Calculated properties

formula, space group, case, method, enthalpy of formation [eV/atom]
SiAsSe, P2/m, -, r2SCAN+rVV10, -0.25
Ba2AgC, P-1, -, r2SCAN meta-GGA, -0.17
Cu2NiCl6, C2/m, -, r2SCAN+U, -0.82
Be2AlO2N, P6_3mc, -, r2SCAN meta-GGA, -2.36
SrCa2BiN3, Cmm2, -, r2SCAN meta-GGA, -0.80
NbGa3B2, P-1, no spin, r2SCAN meta-GGA, -0.34
Mn2VO5, C2/c, -, r2SCAN+U, -2.20
Cu6In, P6_3/m, -, r2SCAN meta-GGA, 0.02
ZrGaSi2, Pmma, -, r2SCAN meta-GGA, -0.46
Zn2TiTe4, I-4, -, r2SCAN+rVV10, -0.48
Sr2YPSe6, Cmc2_1, -, r2SCAN meta-GGA, -1.50
PtZrIrS5, P2_1/m, -, r2SCAN+rVV10, -0.95